DFT results

1. InTe (Fm-3m): r2SCAN+D3(BJ) density of states within about 0.2 eV of the Fermi level 0.453 states/eV per atom